We ran DFT-r2SCAN on Ni$_3$Ag$_5$ (Cmmm, No. 65) and found that its energy of formation is 0.29 eV per atom.
When an AuO(110) slab (I4$_1$/a, No. 88) (4.8 Å slab) is calculated with WC (remark: doubtful: it includes the strain energy of another functional's geometry), the surface energy is 1.01 J/m².
We ran HSE12 on AlSb (Cmcm, No. 63) and found that its density of states within about 0.4 eV of the Fermi level is 0.244 states/eV per atom.
When a 2D slab of ScBi$_2$SbSe$_6$ (Cm, No. 8) (N = 2 layers) is calculated with DFT (LDA) (remark: doubtful), the electron affinity is 5.52 eV.